DFT results

A neutral copper vacancy (next to 12 Cu) in cubic Cu7In (space group Fm-3m) (32-atom cell, In-rich) was studied in r2SCAN+D3(BJ)-ATM, where its defect formation enthalpy ΔH_f equals 1.31 eV.

A neutral silver vacancy (site 1 of 2) in triclinic BaAg2GeSeTe3 (space group P1) (32-atom cell, from the pure elements) was studied in HSE06 (remark: doubtful: it includes the strain energy of another functional's geometry), where its defect formation enthalpy ΔH_f equals 0.42 eV.

A neutral nitrogen vacancy (next to 6 W) in hexagonal NbW4CrN6 (space group P-6m2) (48-atom cell, from the pure elements) was studied in PBEsol (remark: not the ground state; doubtful: the cells may be in different spin or electronic states, so their differences needn't come from the stated change), where its defect formation enthalpy ΔH_f equals 0.52 eV.

Within MACE-MPA-0 (machine-learned potential), a neutral Zn-on-In antisite (site 2 of 3) in Ba2Zn3In4Sn (space group P-4m2) (30-atom cell, from the pure elements) is found to have a defect formation enthalpy ΔH_f of 0.41 eV.

A neutral Ir interstitial in La2TiIr4Ge3 (space group P-4m2) (30-atom cell, from the pure elements) was studied in MACE-MPA-0 (machine-learned potential), where its defect formation enthalpy ΔH_f equals 2.42 eV.

A neutral H interstitial in SrSi2 (space group R-3m) (24-atom cell, Si-rich) was studied in PET-MAD-S 1.6 (machine-learned potential), where its defect formation enthalpy ΔH_f equals -0.04 eV.

A neutral niobium vacancy in hexagonal NbPtGe (space group P-6m2) (36-atom cell, from the pure elements) was studied in r2SCAN, where its defect formation enthalpy ΔH_f equals 0.41 eV.

Within r2SCAN+SOC, a neutral selenium vacancy in monoclinic Sc6GeSe2S3 (space group C2/m) (36-atom cell, from the pure elements) (remark: doubtful: it includes the strain energy of another functional's geometry) is found to have a defect formation enthalpy ΔH_f of 4.04 eV.

A neutral Ga-on-Zn antisite (site 2 of 2) in MgIr4Zn2Ga (space group P4/mmm) (32-atom cell, from the pure elements) was studied in r2SCAN, where its defect formation enthalpy ΔH_f equals -0.99 eV.

A neutral ruthenium vacancy in tetragonal LaRu2Zn2C (space group P4/mmm) (24-atom cell, from the pure elements) was studied in PBEsol, where its defect formation enthalpy ΔH_f equals 2.31 eV.

A neutral sulfur vacancy in monoclinic AsS (space group C2/m) (36-atom cell, As-rich) was studied in HSE06+D3(BJ) (remark: doubtful: it includes the strain energy of another functional's geometry), where its defect formation enthalpy ΔH_f equals 2.08 eV.

Within LDA, a neutral native nitrogen interstitial in hexagonal NbN (space group P-62m) (36-atom cell, N-rich) (remark: doubtful: it includes the strain energy of another functional's geometry) is found to have a defect formation enthalpy ΔH_f of 0.10 eV.

Within r2SCAN+SOC, a neutral selenium vacancy in monoclinic Hg3S2Se (space group Cm) (36-atom cell, from the pure elements) (remark: doubtful: it includes the strain energy of another functional's geometry) is found to have a defect formation enthalpy ΔH_f of 1.67 eV.

A neutral C vacancy in a sheet of Ta2CS2 (35-atom cell, from the pure elements) was studied in HSE06 (remark: doubtful: it includes the strain energy of another functional's geometry), where its defect formation enthalpy ΔH_f equals 2.31 eV.

A neutral palladium vacancy in tetragonal SrPd2ZnGa (space group I-4m2) (25-atom cell, from the pure elements) was studied in r2SCAN, where its defect formation enthalpy ΔH_f equals 1.57 eV.

A neutral Se vacancy in Sn2Ge2SeTe3 (space group R3m) (32-atom cell, from the pure elements) was studied in r2SCAN, where its defect formation enthalpy ΔH_f equals 2.60 eV.